DFT results

β-boron trioxide (Cmc21) by r²SCAN0 => theoretical least direct gap 12.24 eV, density 3.16 g/cm³, energy above competing phases -1966 meV/atom; vs expt.: density 3.11 g/cm³ (B2O3-II)
chalcopyrite magnesium silicon nitride by hybrid DFT (HSE06) => theoretical band gap 4.74 eV; vs expt.: MgSiN2 (Pna21): band gap 5.6 eV (X-ray emission and absorption)
orthorhombic BiAlRuTe5 (Pmn21) by r²SCAN+rVV10 => energy of formation -0.27 eV/atom
CrRuO5 (Pnma) by r²SCAN+rVV10 => net moment 0.00 μB/atom